Calculated properties

Si on C's site near the interface of SiO2 on the polar faces of 4H-SiC (model 3), 0.7 Å into the 4H-SiC from interface 1, the Si face, (0001), of 4H-SiC against SiO2, at a site bonded to 4 Si by r2SCAN (remark: one site in one model; shallow levels aren't counted) -> stable charge across the gap of 4H-SiC 0.00 e
amorphous oxide of In and Ga in the atomic ratio 1:2, O atom (bonded to 2 In and 1 Ga; 2.11 Å from the defect) at an O vacancy (charge +2; the missing O was bonded to 1 In and 2 Ga; nearest metals In at 2.1 Å, Ga at 2.2 Å, Ga at 2.4 Å, Ga at 3.0 Å and Ga at 3.7 Å) by LAK on r2SCAN geometries (remark: such values missed their lab check; a learned potential made the glass; includes a lasting rearrangement of the glass) -> quadrupole coupling C_Q of ¹⁷O 5.14 MHz
[Sr(H₃SiO₄)(OH)(H₂O)₅] species in an aqueous medium, square antiprismatic, singlet, ligand bound by 1 O and 1 OH, protonated at O ×2 and coordinated O; ligand, in any protonation state: silicate by ωB97M-V/SMD//B3LYP-D4 with 12 explicit outer waters -> total intrinsic atomic orbital charge on the outer waters -0.06 e
A-La₂O₃, complex of a N-for-O substitution and a F-for-O substitution, charge 0, on the O site with 6 La at 2.73 Å and the O site with 4 La at 2.37 to 2.45 Å, atom: F with 6 La at 2.75 to 2.87 Å, 5 O at 3.03 to 3.08 Å and 1 N at 3.18 Å, part of the defect by r2SCAN ΔSCF (remark: such values missed their lab check, which had only other elements) -> core-level F 1s binding-energy shift (relative to F on O's site at charge +1) -0.17 eV, initial-state part of the F 1s shift (relative to F on O's site at charge +1) -0.15 eV, final-state (screening) part of the F 1s shift (relative to F on O's site at charge +1) -0.02 eV
a Si vacancy near the interface of Al2O3 on Si(001), 3.0 Å into the Si from interface 2, the lower (001) face of Si against Al2O3, at a site bonded to 4 Si by HSE06 (remark: one site in one model; a nearby site is lower; a lower state of another sort isn't counted; a broken-symmetry spin state; this method missed its lab check) -> transition level above valence band of Si (+1/0) 0.02 eV, transition level below conduction band of Si (+1/0) 1.10 eV, transition level above valence band of amorphous Al2O3 (+1/0) 3.44 eV, transition level below conduction band of amorphous Al2O3 (+1/0) 2.00 eV
gaseous LaCl3(C2H4), name: trichloro(ethylene)lanthanum by binary-encounter-Bethe (BEB) theory on G0W0 levels//ωB97X-D3(BJ) (remark: not checked against measurements) -> total electron-impact ionization cross section at 12 eV 0.567 Å², total electron-impact ionization cross section at 15 eV 3.86 Å², total electron-impact ionization cross section at 20 eV 8.80 Å², total electron-impact ionization cross section at 30 eV 15.3 Å², total electron-impact ionization cross section at 50 eV 20.4 Å², total electron-impact ionization cross section at 70 eV 21.1 Å²
gaseous Ga(OEt)2, name: diethoxogallium by G0W0@ωB97X-D3(BJ)//ωB97X-D3(BJ) (remark: not checked against measurements) -> binding energy of occupied level 13 (counted from the highest, with levels of like energy grouped) 15.8 eV, binding energy of occupied level 14 (counted from the highest, with levels of like energy grouped) 16.2 eV, binding energy of occupied level 15 (counted from the highest, with levels of like energy grouped) 16.5 eV, binding energy of occupied level 16 (counted from the highest, with levels of like energy grouped) 20.1 eV, binding energy of occupied level 17 (counted from the highest, with levels of like energy grouped) 20.3 eV, binding energy of occupied level 18 (counted from the highest, with levels of like energy grouped) 23.8 eV
α-Al2O3 in R-3c, Ir on Al's site, charge +3, spin 3/2, about C3 symmetry, nucleus: Ir with 6 O at 1.87 to 1.94 Å, part of the defect and with the most spin by r2SCAN on HSE06 geometries (remark: transition-metal guests' couplings missed their lab check; the orbital term is left out, and may be large; the isotropic part lacks core polarization; in a test radical the isotropic part was over 25% off the all-electron value) -> axial ¹⁹³Ir hyperfine coupling b (A∥ = a + 2b) 0.15 MHz